First-principles data

interstitial C near the interface of nitrided SiO2 on the polar faces of 4H-SiC, 2.2 Å into the amorphous SiO2 from interface 2, the C face, (000-1), of 4H-SiC against nitrided SiO2, bonded to 1 O + 1 Si at charge +2, bonded to 1 O + 2 Si at charge -2 / TASK (remark: one site in one model; shallow levels aren't counted; includes a wider rearrangement of the stack; its rebonding leaves an atom further out short of a bond; the defect moves or rebonds away from this site) / lowest-formation-energy charge state with the Fermi level at the valence band edge of 4H-SiC: 2 e / stable charge state at the CBM of 4H-SiC: -2 e